Simulation summary

SnCu4GeS6 (Cm) by r2SCAN+D3(BJ)-ATM -> computed E_g 0.00 eV
Ga4ZnCaO8 (F-43m) by WC (remark: doubtful) -> direction-averaged hole mass m_h (harmonic mean) 3.961 m_0
InAl2Y6Mg3 (Immm) by DFT (PBEsol) -> cell volume per atom 24.6 Å^3/atom
RuZr2Ge (P2_1/m) by hybrid DFT (HSE06) -> density of electronic states g(E) within roughly 0.2 eV on either side of the Fermi level 0.254 states/eV per atom
GaIn3N2As2 (Cm), -0.5% biaxial strain in the (010) plane by GAM (remark: without LO-TO splitting) -> highest Γ-point phonon frequency 473 cm-1
MoTiTaP3 (R3) by DFT (r2SCAN) -> cell volume per atom 15.2 Å^3/atom
TiBe5 (P6/mmm) by PET-OMAD-S (machine-learned potential) -> C44 143.4 GPa, Poisson's ratio (Voigt–Reuss–Hill average) 0.155, polycrystalline longitudinal sound velocity 9.674 km/s, S-wave velocity of the polycrystalline material 6.180 km/s, θ_D^el 960.5 K
AlGa3BAs5 (R3m) by DFT (PBEsol) (remark: doubtful: differences from other cells or methods may come from unequal k-meshes, smearings or other settings; without LO-TO splitting) -> highest Γ-point phonon frequency 610 cm-1